palladium rhenium nitride PdReN2 (P-6m2) by DFT (r2SCAN) -> formation energy -0.16 eV per atom
LaY(BO3)2 (Pmn21), (011) surface by DFT (r2SCAN) -> surface energy per unit area 0.87 J/m^2
Al3LiNaSbTe4 (Amm2) by r²SCAN+rVV10 -> formation energy -0.67 eV per atom
rubidium barium oxide RbBa4O4 (I4/mmm) by DFT (r2SCAN) -> formation energy -2.35 eV per atom
nickel copper germanide Ni3CuGe4 (Pm), (011) facet by DFT (r2SCAN) (remark: on the first side of (011), next to Ni) -> H2 dissociation barrier starting from the gas-phase molecule at the r2SCAN level 0.24 eV, r²SCAN transition state energy for dissociative chemisorption of H2 0.24 eV
Li2Ni2Al3 intermetallic (I4/mmm) by DFT (r2SCAN) -> net magnetic moment μ 0.00 μB/atom
NiBe7Zn4 (R-3m) by DFT (r2SCAN) -> formation energy -0.09 eV per atom
barium gold germanide BaAuGe (P63/mmc), (10-12) facet by DFT (r2SCAN) -> E_vac − E_F 3.24 eV